Computed values

monoclinic ordered InAs0.5Sb0.5 in Cm
functional: mBEEF
remark: doubtful: it includes the strain energy of another functional's geometry
total-energy difference E − E(ordered Pmc21): 9.936 meV per atom

monoclinic ordered Mg0.5Zn0.5Se in Cm
functional: DFT (LDA)
remark: doubtful: it includes the strain energy of another functional's geometry
total-energy difference E − E(ordered Pmc21): 7.444 meV per atom

GaAlNSb in Cm, Cm order with 58% unlike pairs
functional: BEEF-vdW
remark: doubtful: it includes the strain energy of another functional's geometry
total-energy difference E − E(ordered Pmc21): 30.23 meV per atom